crystal, space group, functional, remark, top optical phonon [cm-1]
calcium selenogallate, "P4̄2m, #111", r2SCAN, without LO-TO splitting, 279